Simulation summary

According to r2SCAN+rVV10, polar orthorhombic (Pca21) Hf0.5Zr0.5O2 with Al on 6.25% of the cation sites, Ce on 3.12% of the cation sites and compensating vacancies on 1.56% of the O sites (stress-free, one quasi-random Zr15Hf14Al2CeO63 cell) has an average AIM (Bader) charge of Al of 2.60 e, an average AIM (Bader) charge of Hf of 2.72 e, an average AIM (Bader) charge of Zr of 2.69 e, an average AIM (Bader) charge of Ce of 2.37 e and an average AIM (Bader) charge of O of -1.36 e.